## C32H28N2O6S2 (No. 2)
r2SCAN+rVV10 results
2p orbital population per C atom (occupied states): 2.7
barycentre of the filled part of the C 2p band referenced to the valence band edge E_v: -5.57 eV
1s orbital population per H atom (occupied states): 0.7
barycentre of the filled part of the H 1s band referenced to the valence band edge E_v: -5.99 eV
2p orbital population per O atom (occupied states): 4.4
barycentre of the filled part of the O 2p band referenced to the valence band edge E_v: -4.68 eV

## Zn2Pt2ZrMg (No. 164)
DFT-r2SCAN results
colour parameter L*: 79
CIELAB red-green coordinate a*: 4
yellowness (b*): 3
CIELAB chroma C*: 5